Crystal	System	Functional	Remark	Segregation energy from a substitutional site in bulk Mo (negative if bound) [eV]
As at the Σ7 (321)[-111] symmetric tilt grain boundary in bcc Mo	substituting for Mo 1.8 Å from the boundary plane, one solute atom per 0.93 nm²	DFT (r2SCAN)	this method missed its lab check	-1.19